First-principles data

Mo(110) (clean surface), reaction MoCl5 → MoCl4* + Cl* at a full inhibitor layer of pinacolborane (bound by HBpin → BC6H12O2* + ½ H2; 2.6 per nm²), 1.54 nm² supercell / r2SCAN+rVV10 (remark: not checked against measurements; a product has no bond to the surface, and might desorb) / final-state energy with products adsorbed, relative to reactants at infinite separation: -2.30 eV
elementary step CH2CHCHCH2* + O* → CH2CHCHCH* + OH* on Ru(10-11) / rev-vdW-DF2 (remark: not checked against measurements) / reaction energy relative to isolated adsorbed species, without coadsorbate interactions: 0.25 eV